DFT results

According to LDA, Ge on the Ga site (Ge<sub>Ga</sub>) in Ga<sub>2</sub>AlAs<sub>3</sub> [I-4m2] (-1.2% (001) epitaxial strain, dopant fraction 1/10) (remark: doubtful: it includes the strain energy of another functional's geometry) has an energy of substitution of 1.44 eV.
At the optB86b-vdW level, Bi on the Sb site (Bi<sub>Sb</sub>) (site 2 of 2) in CsNaMg<sub>2</sub>Sb<sub>2</sub> [P4mm] (1/8 substitution) (remark: doubtful: it includes the strain energy of another functional's geometry) shows an energy of substitution of 0.36 eV.
According to r2SCAN+SOC, Al on the Ge site (Al<sub>Ge</sub>) in PtNi<sub>3</sub>GeSi<sub>3</sub> [R3] (1/4 substitution) (remark: doubtful: it includes the strain energy of another functional's geometry) has an energy of substitution of -1.78 eV.
At the HSE06 level, Ta on the vanadium site (Ta<sub>V</sub>) in VMo<sub>7</sub> [P4/mmm] (1/4 substitution) shows an energy of substitution of -0.01 eV.
At the mBEEF level, Co on the Pt site (Co<sub>Pt</sub>) in BaSrPt [F-43m] (1/8 substitution) (remark: doubtful: it includes the strain energy of another functional's geometry) shows an energy of substitution of 3.55 eV.
According to PBEsol, Co on the Fe site (Co<sub>Fe</sub>) in FeB [Cmcm] (1/12 substitution) has an energy of substitution of 0.15 eV.
At the HSE06 level, Zn on the Fe site (Zn<sub>Fe</sub>) (next to 4 B, 8 Co, 1 Fe and 2 Ni) in Fe<sub>3</sub>Co<sub>4</sub>NiB<sub>4</sub> [Cmm2] (1/9 substitution) (remark: doubtful: it includes the strain energy of another functional's geometry) shows an energy of substitution of 1.18 eV.
At the r2SCAN level, Sn on the Ga site (Sn<sub>Ga</sub>) in 2H-CuGaO<sub>2</sub> (1/8 substitution) (remark: doubtful: it includes the strain energy of another functional's geometry) shows an energy of substitution of 2.72 eV.
At the HSE06 level, Si on the In site (Si<sub>In</sub>) in Mg<sub>2</sub>AgInSe<sub>4</sub> [I-42m] (1/5 substitution) shows an energy of substitution of 2.15 eV.
At the PBEsol level, Ga on the Co site (Ga<sub>Co</sub>) in NbCoCuIn [F-43m] (1/8 substitution) (remark: doubtful) shows an energy of substitution of 1.26 eV.
At the MACE-MPA-0 (machine-learned potential) level, In on the Zn site (In<sub>Zn</sub>) in La<sub>5</sub>Zn<sub>2</sub>Sn [I4/mcm] (1/8 substitution) shows an energy of substitution of -0.44 eV.
According to SCAN+rVV10, Sn on the Tl site (Sn<sub>Tl</sub>) in AuTlS<sub>2</sub> [P4/mbm] (1/8 substitution) (remark: doubtful: it includes the strain energy of another functional's geometry) has an energy of substitution of 1.10 eV.